DFT results

formula & symmetry & case & functional & result \\
\hline
wurtzite ZnO & P63mc & O-site Cl (ClO), 1 in 18 & DFT-PBE & cell length a 3.315 Å; cell length c 5.377 Å; ⟨d⟩ from the doped site to its 4 NNs 2.428 Å; volumetric strain based on volume per atom 3.804 % \\
Re2Ru3Pd3 & P-1 & - & DFT-PBE & cell length a 2.737 Å; unit-cell parameter b 4.770 Å; cell length c 9.074 Å \\
Si2GeSn & P-4m2 & Ga substituting for Sn, under +2% of biaxial strain in the (001) plane, 1 in 8 & DFT-PBEsol & cell length a 4.156 Å; cell length c 5.651 Å; ⟨d⟩ from the doped site to its 4 NNs 2.436 Å; volumetric strain based on volume per atom -0.844 % \\
In & Im-3m & - & DFT-PBE & cell length a 3.812 Å \\
InSe & - & nanosheet & DFT-PBEsol & cell length a 3.996 Å; average nearest-neighbor distance 2.640 Å; thickness between the outermost atoms 5.340 Å; mean bond length at the In site for 4-fold coordination 2.673 Å \\
WMo7N8 & Pmm2 & Mo-site Ta (TaMo) (site 3 of 5), 1 in 14 & DFT-r2SCAN & cell length a 2.849 Å; unit-cell parameter b 11.44 Å; cell length c 4.935 Å; ⟨d⟩ from the doped site to its 6 NNs 2.224 Å; volumetric strain based on volume per atom 0.458 % \\
Ru3IrO8 & Pmmm & Ru-site Sb (SbRu) (site 1 of 3), 1 in 6 & DFT-PBE & cell length a 3.160 Å; unit-cell parameter b 6.448 Å; cell length c 6.455 Å; ⟨d⟩ from the doped site to its 6 NNs 2.023 Å; volumetric strain based on volume per atom 2.166 % \\
SnGeO4 & Cmmm & - & DFT-PBEsol & cell length a 6.451 Å; unit-cell parameter b 6.562 Å; cell length c 3.058 Å; density ρ 6.552 g/cc; average nearest-neighbor distance 1.929 Å; min. internuclear distance 1.884 Å \\
TiNb2CN2 & Imm2 & - & DFT-PBEsol & cell length a 3.065 Å; unit-cell parameter b 4.337 Å; cell length c 9.299 Å; density ρ 7.355 g/cc; average nearest-neighbor distance 2.145 Å; min. internuclear distance 2.094 Å \\
Cd3ZnS4 & P3m1 & Zn-site Ga (GaZn), under -2.4% of biaxial strain in the (0001) plane (on the ordered crystal's own axes), 1 in 4 & DFT (LDA) & cell length a 3.874 Å; cell length c 13.60 Å; ⟨d⟩ from the doped site to its 4 NNs 2.365 Å; volumetric strain based on volume per atom 0.802 % \\
Hf2CN & Pmmn & - & DFT-PBE & cell length a 3.252 Å; unit-cell parameter b 4.582 Å; cell length c 6.511 Å; density ρ 13.11 g/cc; average nearest-neighbor distance 2.275 Å; min. internuclear distance 2.259 Å \\
GeSi9 & R3m & Si-site Al (AlSi) (site 9 of 9), 1 in 36 & DFT (LDA) & cell length a 3.843 Å; cell length c 47.19 Å; ⟨d⟩ from the doped site to its 4 NNs 2.411 Å; volumetric strain based on volume per atom 0.634 % \\